Calculated properties

* cuspidine-type Ga2Gd4O9: HSE06 calculated band gap 5.23 eV
* BeAg2GeTe4 (I-4), temperature: 300, bands: hse06, carriers: electrons, doping: 19: strained cells' stresses (r2SCAN+rVV10) longitudinal modulus M passed to AMSET 77 GPa
* orthorhombic distrontium germanide (Pnma): Boltzmann equation in r2SCAN orientation-averaged phonon thermal conductivity at 600 K from r²SCAN Boltzmann transport calculations 0.71 W/m·K, lowest principal lattice thermal conductivity at 600 K from the phonon Boltzmann equation with r2SCAN force constants 0.69 W/m·K, ratio of κL in the most conductive direction to that in the least conductive at 600 K (Boltzmann transport, r²SCAN) 1.09, mean relative spectral width of the phonon modes at 600 K from Boltzmann transport theory at the r²SCAN level 5.70 %, off-diagonal fraction κOD/κL at 600 K (BTE, r2SCAN) 34.00 %
* (110)-oriented AlGaZnSiAs4 surface (I-4): r²SCAN surface energy per unit area 0.79 J/m2
* Li3Se4 (C2): r2SCAN+rVV10 formation energy per atom -0.86 eV per atom
* (110)-oriented NdSr3O4 surface (Pm-3m): r²SCAN vacuum work function 2.30 eV
* HgAs2 (P-3m1): HSE06+D3 net magnetic moment μ 0.00 Bohr magnetons per atom
* (011)-oriented ReRb3O5 surface (P2_12_12_1): r²SCAN surface energy per unit area 0.24 J/m2
* (01-13)-oriented Zn3CuLuCaAs4 surface (P3m1): r²SCAN surface energy per unit area 0.60 J/m2
* monoclinic tungsten(IV) oxide: r²SCAN bulk modulus B0 301 GPa
* (001)-oriented ordered SnSb0.5As1.5 surface (I4/mmm): r2SCAN+rVV10 surface energy per unit area 0.54 J/m2
* Ga2Ba3Ge4 (Cmcm): r²SCAN formation energy per atom -0.63 eV per atom